compound  symmetry  case  theory  result
BiRhI6  C2  -2.25% uniaxial strain along [100]  r2SCAN+D3(BJ)  longest distance from I to its first shell of neighbours 3.049 Å; mean transverse strain 0.581 %
ordered PtI0.5Br1.5  #1  biaxial ε_∥ = -2%, (001) plane  r2SCAN  longest distance from I to its first shell of neighbours 2.617 Å; strain normal to the (001) plane 2.409 %